formula  space group  method  mass density [g/cc]  average nearest-neighbor distance ⟨dNN⟩ [Å]  cell length a [Å]  b-axis length [Å]  unit cell dimension c [Å]  conventional unit cell angle β [degrees]
AlSc3N4  P2/c  DFT-PBEsol  4.294  2.155  5.355  6.211  5.368  109.3